Computed values

Compound  Space group  Functional  Magnetic moment per atom [μB/atom]
CaCrO4  I41/amd  r²SCANh  0.00
YOCl  Pmmn, no. 59  r²SCAN+D4  0.00
TiV2Ni7  C2/m  DFT-r2SCAN  0.00
ScTe2  Pa-3, no. 205  DFT-PBE  0.00